Simulation summary

- uncovered (100) face of copper, surface Cu atom (bonded to 8 Cu, and to 2 O of the adsorbate; level with the adsorbate-free surface's top heavy atom) beside reacted H2O2 (split into 2 × OH (on Cu)), coverage 0.99 × 10¹⁴ cm⁻²: r²SCAN+rVV10 (remark: other products may be lower) min. Cu-Cu bond distance 2.50 angstrom, maximum Cu–Cu bond length 2.56 angstrom, Cu–O bond length to the adsorbate 2.15 angstrom